First-principles data

rev-vdW-DF2 predicts that Pb2Sn2Te3Se in No. 139 (remark: doubtful: it includes the strain energy of another functional's geometry) has an energy of mixing from PbSnTe2 and PbSnSe2 in the P4/mmm structure of 21.74 meV/atom.